Calculations on Ag$_2$ZnSiTe$_4$ (space group I$\bar{4}$2m) with HSE06+D3 yield a volume of 28.5 Å³ per atom.
Calculations on NiPdSi$_2$ (space group P2$_1$/m) with r2SCAN meta-GGA yield a resistivity at 300 K of a square wire 8 nm wide in r2SCAN, with any correction for spin-orbit coupling of 23.1 μΩ cm, a Drude lifetime of the electrons at 300 K of 11.6 fs, a phonon-limited resistivity at 77 K by Ziman's formula in r2SCAN, with any correction for spin-orbit coupling of 2.16 μΩ cm, a plasma energy in r2SCAN of 5.19 eV, a rise of the phonon-limited resistivity with temperature at 300 K in r2SCAN, with any correction for spin-orbit coupling of 0.377 % per K and a ratio of the highest to the lowest resistivity by direction in r2SCAN, with any correction for spin-orbit coupling of 1.14.
With r2SCAN meta-GGA, we obtain for CuIr$_2$Te$_4$ (space group Fd$\bar{3}$m) a density of 9.40 g/cm³, an energy above competing phases of 7 meV/atom, a cohesive energy of 4.18 eV/atom and a states at Fermi level of 0.59 per eV per atom.
With r²SCAN, with independent particles, we obtain for Zr2Co2In (space group P4/mbm) (gap: HSE06, wavelength: 365, period: 100, width: 30, height: 150) a film's refractive index n at 365 nm of 2.64 and a film's extinction coefficient k at 365 nm of 3.22.
With DFT (PBEsol), we obtain for L12 YPt$_3$ (space group Pm$\bar{3}$m) a net moment of 0.00 μB per atom.
Calculations on orthorhombic SrSnO$_3$ (space group Pnma) with r²SCAN, averaged at 300 K, over all directions yield a mean hole mass of 2.06 mₑ.
With r²SCAN+DMFT on the frontier bands at 600 K, paramagnetic, we obtain for K2NiF4-type Sr$_2$CrO$_4$ (bands: r2scan, kelvin: 600) a paramagnet's lasting local moment along one axis by DMFT on the frontier bands of 2 μB.
With r²SCAN+rVV10, we obtain for SrSb$_2$ (space group P2$_1$/m) a calculated band gap of 0.00 eV.